First-principles data

Calculations on ordered Sn₀.₅Ge₀.₅S [Pmn2₁, no. 31] with GW (G₀W₀@PBE) yield a calculated lowest direct bandgap of 1.480 eV.
With HSE06@PBE, we obtain for GaB₂P₃ [Cmc2₁, no. 36] (-1.2% biaxial strain in the (100) plane) a calculated lowest direct bandgap of 1.096 eV.
With HSE06, we obtain for ordered AlAs₀.₅Sb₀.₅ [P4̄m2, no. 115] (+2% biaxial strain in the (001) plane, other dimensions held) a calculated lowest direct bandgap of 1.314 eV.
With HSE06@PBE, we obtain for cubic PbCsF₃ (+1.5% biaxial strain in the (001) plane, other dimensions held) a calculated lowest direct bandgap of 4.091 eV.
Calculations on AlYScN₃ [I4mm, no. 107] (on the lattice of ScInAlN3) with LDA (remark: doubtful: the gap is so narrow that the bands may be crossed or inverted) yield a calculated lowest direct bandgap of 0.287 eV.
With GW (G₀W₀@PBE), we obtain for GaBP₂ [P3m1, no. 156] (+2% uniaxial strain along [0001]) a calculated lowest direct bandgap of 1.801 eV.
With GW (G₀W₀@PBE), we obtain for Sc2GaAlO6 [Cm] (at 7.5 GPa) a calculated lowest direct bandgap of 5.915 eV.
With HSE06@PBE, we obtain for Hf₂LaKO₆ [Amm2, no. 38] (started as Cm) a calculated lowest direct bandgap of 5.878 eV.